optB88-vdW//rev-vdW-DF2 predicts that H$_2$ on the (0001) surface of ruthenium precovered with 7.9 hydrogen atoms per nm² (supercell area of 1.02 nm²) (remark: the same calculation in rev-vdW-DF2 missed its lab check on clean surfaces; it may split as it lands) has a ΔΔE_ads vs. clean surface (positive = weaker binding) of -0.01 eV.

optB88-vdW//rev-vdW-DF2 predicts that MoCl$_4$ on the (110) surface of molybdenum precovered with 5.3 chlorine atoms per nm² (supercell area of 1.12 nm²) (remark: the same calculation in rev-vdW-DF2 missed its lab check on clean surfaces; the layer rearranges into a higher form than its reference, and a lower one may exist; it may split as it lands; an adsorbed state may be short-lived) has a ΔΔE_ads vs. clean surface (positive = weaker binding) of 1.48 eV.